First-principles data

According to DFT (r2SCAN), Br1 Cl1 Mn1 (Pmm2) (bands: r2scan) has a width W of the frontier d bands of 2.10 eV, a strongest hopping in the frontier d bands of 0.330 eV and a spread of the frontier d orbitals' levels of 1.17 eV.